Computed values

monoclinic hafnium oxide in P21/c, Ti substitutional on Hf, charge -2, spin 1, about C1 symmetry, nucleus: O with 3 Hf at 2.09 to 2.18 Å and 1 Ti at 2.29 Å, 2.29 Å from the atom with the most spin
functional: HSE
smallest-magnitude principal value of the ¹⁷O hyperfine tensor: 0.86 MHz
principal component of A(¹⁷O) with the second-largest magnitude: 1.71 MHz
largest-magnitude principal value of the ¹⁷O hyperfine tensor: 2.71 MHz
core-polarisation term of the isotropic ¹⁷O HFCC: 0.14 MHz

c-indium oxide, Zn-H pair (Zn_In–H_i), charge +1, spin 1/2, on the In site with 6 O at a mean 2.19 Å, about C1 symmetry, nucleus: O with 3 In at 2.16 to 2.27 Å, with the most spin
functional: HSE
smallest-magnitude principal value of the ¹⁷O hyperfine tensor: 74.0 MHz
principal component of A(¹⁷O) with the second-largest magnitude: 74.6 MHz
largest-magnitude principal value of the ¹⁷O hyperfine tensor: -289 MHz
core-polarisation term of the isotropic ¹⁷O HFCC: 105 MHz

β-gallium oxide in C2/m, O-O pair (O_i–O_i), charge +1, spin 1/2, about C1 symmetry, nucleus: O with 1 O at 1.31 Å and 1 Ga at 2.02 Å, part of the defect and with the most spin
functional: HSE
remark: this charge is never the stable one
smallest-magnitude principal value of the ¹⁷O hyperfine tensor: 45.5 MHz
principal component of A(¹⁷O) with the second-largest magnitude: 48.9 MHz
largest-magnitude principal value of the ¹⁷O hyperfine tensor: -238 MHz
core-polarisation term of the isotropic ¹⁷O HFCC: 78.7 MHz

tetragonal rutile tin dioxide, Fe substitutional on Sn, charge +1, spin 3/2, about D2h symmetry, nucleus: O with 1 Fe at 1.93 Å and 2 Sn at 2.12 Å, 1.93 Å from the atom with the most spin, mean of 2 alike
functional: HSE
remark: the ground state is unsure
smallest-magnitude principal value of the ¹⁷O hyperfine tensor: 6.38 MHz
principal component of A(¹⁷O) with the second-largest magnitude: -8.56 MHz
largest-magnitude principal value of the ¹⁷O hyperfine tensor: -14.7 MHz
core-polarisation term of the isotropic ¹⁷O HFCC: -2.27 MHz